{"compound": "In6AlAs7", "space_group": "Cm", "method": "r2SCAN+rVV10", "crystal density [g/cm3]": 5.40, "energy above the convex hull of competing phases [meV atom⁻¹]": 5, "cohesive energy (E_coh) [eV per atom]": 3.32}
{"compound": "MgZnTe2", "space_group": "I-42d", "system": "(102) surface", "method": "r²SCAN", "surface energy γ [J m-2]": 0.34}
{"compound": "Ba3HfSnSe4S3 (10-10)", "space_group": "P63", "method": "r2SCAN+rVV10", "surface energy γ [J m-2]": 0.59}
{"compound": "ordered Cs0.5Li0.5BC7", "space_group": "Pmm2", "method": "r²SCAN", "atomic volume [Å³ per atom]": 12.1}
{"compound": "PbCo7F16", "space_group": "C2", "method": "r2SCAN+U", "enthalpy of formation [eV per atom]": -2.32}
{"compound": "Lu2C", "space_group": "R-3m", "method": "r2SCAN+D4", "compression modulus [GPa]": 78}
{"compound": "half-Heusler LuPtSb (111)", "space_group": "F-43m", "method": "r²SCAN", "remark": "may be polar", "surface energy γ [J m-2]": 1.51}
{"compound": "CaNi3O6", "space_group": "P63/m", "method": "r2SCAN+U", "theoretical smallest direct band-gap energy Eg,dir [eV]": 1.07}
{"compound": "Li2HgSn2F12", "space_group": "P312", "method": "r2SCAN+rVV10", "G-modulus [GPa]": 24, "Young's modulus [GPa]": 64}
{"compound": "La2AlRhO6 (10-14)", "space_group": "R-3", "method": "r²SCAN", "surface energy γ [J m-2]": 1.47}
{"compound": "Hf3WC4", "space_group": "Cmmm", "system": "(201) surface", "method": "r²SCAN", "work function φ [eV]": 3.38}
{"compound": "Th3Bi", "space_group": "P4/nmm", "system": "no spin", "method": "r²SCAN", "crystal density [g/cm3]": 11.28, "cohesive energy (E_coh) [eV per atom]": 5.27, "D(EF) [per eV per atom]": 0.973}
{"compound": "Ni3Pt5", "space_group": "P-3m1", "method": "r²SCAN", "compression modulus [GPa]": 236}
{"compound": "K4TlVMo2O12", "space_group": "P-3", "method": "HSE", "theoretical band-gap energy [eV]": 3.96}
{"compound": "Na8GdGa6Ge5H8BCO24", "space_group": "P2", "method": "a learned potential, on a structure that the potential relaxed and DFT didn't", "equilibrium volume V0 from ML force field relaxation only (no DFT relaxation) [Å³ per atom]": 14.60, "formation energy from a machine-learning potential on its own relaxed structure without DFT relaxation [eV per atom]": -1.815, "machine-learned force field energy above the hull of competing phases (MLFF-optimised geometry, not optimised by DFT) [meV atom⁻¹]": 97}
{"compound": "potassium osmate(VI)", "space_group": "I4/mmm", "system": "(001)-oriented surface", "method": "r²SCAN", "work function φ [eV]": 2.55}
{"compound": "Sr2IrO5", "space_group": "R3", "method": "r²SCAN", "compression modulus [GPa]": 89}
{"compound": "Li6BaCd2O6", "space_group": "R-3", "method": "GGA-PBEsol", "compression modulus [GPa]": 88}
{"compound": "CaTi4Sn3O12", "space_group": "P-1", "method": "GGA-PBEsol", "theoretical smallest direct band-gap energy Eg,dir [eV]": 1.56}
{"compound": "Mn2Fe3", "space_group": "C2/c", "method": "r²SCAN", "elongation of the Wulff shape": 1.03, "Wulff shape flatness": 1.07, "weighted surface energy of the Wulff shape [J m-2]": 1.92, "E_form (5 nm NP) [eV per atom]": 0.375, "sphericity of the equilibrium crystal shape": 0.95}
{"compound": "SrYAgS3", "space_group": "C2/m", "method": "the study of doping limits (r2SCAN, against HSE06's band edges)", "p-type pinning level E_pin − E_VBM [eV]": -0.11}
{"compound": "SbAs2I9", "space_group": "P1", "system": "Ge substituting for As", "method": "the study of a defect (r2SCAN+rVV10, along one configuration coordinate)", "width of the acceptor-related luminescence band at room temperature [eV]": 0.33, "total Huang-Rhys (HR) factor of the defect centre": 24.2}
{"compound": "ordered Ba0.5Ca0.5O2", "space_group": "P-1", "method": "a learned potential, harmonic, on a structure that the potential relaxed and DFT didn't", "lowest Γ-point optical phonon frequency from a machine-learned potential (negative if imaginary) [cm⁻¹]": 101, "highest zone-centre mode wavenumber from an ML force field neglecting LO/TO splitting [cm⁻¹]": 914, "lowest phonon frequency at cell-doubling wavevectors from a machine-learning potential (negative if imaginary) [cm⁻¹]": -99, "imaginary soft-mode frequency from an ML potential (most negative value, 0 if none) [cm⁻¹]": -99, "maximum phonon frequency (machine-learning potential) [cm⁻¹]": 918}
{"compound": "Ta3Se2", "space_group": "I4/mmm", "method": "r2SCAN+D4", "compression modulus [GPa]": 73}
{"compound": "NiGaSn (01-12)", "space_group": "R-3m", "system": "no spin", "method": "r²SCAN", "surface energy γ [J m-2]": 0.91}
{"compound": "gallium(II) oxide", "space_group": "Pbca", "method": "G0W0 with the Wannier-Mott model (from r2SCAN)", "remark": "with the binding by the Wannier-Mott model", "theoretical G0W0+BSE optical gap [eV]": 3.68, "G0W0-BSE energy of the first direct exciton [eV]": 3.68}
{"compound": "Ti4Nb2CdB10S2", "space_group": "P-6m2", "method": "r²SCAN", "G-modulus [GPa]": 87, "Young's modulus [GPa]": 215}
{"compound": "IrPt2Cu2", "space_group": "P21/m", "method": "GGA-PBEsol", "crystal density [g/cm3]": 17.35, "energy above the convex hull of competing phases [meV atom⁻¹]": 43, "D(EF) [per eV per atom]": 0.63}
{"compound": "FeTaO4", "space_group": "I41md", "method": "r2SCANh", "theoretical smallest direct band-gap energy Eg,dir [eV]": 3.19, "crystal density [g/cm3]": 7.55, "energy above the convex hull of competing phases [meV atom⁻¹]": 19}
{"compound": "ThNi7", "space_group": "P-3m1", "system": "elements: metals", "method": "r²SCAN", "lowest antisite pair formation energy [eV]": 0.00}
{"compound": "Zr36Au17C18S", "space_group": "P-6m2", "method": "r²SCAN", "compression modulus [GPa]": 155}
{"compound": "HfZr2Al12C12", "space_group": "P-31m", "method": "HSE", "theoretical band-gap energy [eV]": 0.33}